Crystal	System	Functional	Remark	⁷¹Ga quadrupolar coupling constant C_Q [MHz]	Asymmetry parameter η of the electric field gradient tensor
glassy InGaZnO4	Ga atom (bonded to 4 O; 2.56 Å from the defect) at an O vacancy holding two H (charge 0; as two H on metals; the missing O was bonded to 2 In, 1 Ga and 1 Zn; nearest metals In at 2.1 Å, Zn at 2.2 Å, Ga at 2.3 Å, In at 2.6 Å and Zn at 3.0 Å)	r2SCAN meta-GGA	such values missed their lab check; a learned potential made the glass	18.7	0.34